{"compound": "WF6 adsorbed on the bare a-Al2O3 surface (a = amorphous)", "system": "not dissociated, surface concentration 0.90E14 cm-2", "method": "r2SCAN+rVV10", "remark": "partly dissociated, with a bond stretched by over 18%; one small patch, and a learned potential made the glass; at best metastable, as a reacted form is lower in r2SCAN+rVV10", "shortest bond from adsorbate F to surface Al [angstrom]": 1.75, "shortest bond from adsorbate W to surface O [angstrom]": 1.92, "largest change in W–F bond distance upon adsorption [angstrom]": 0.354}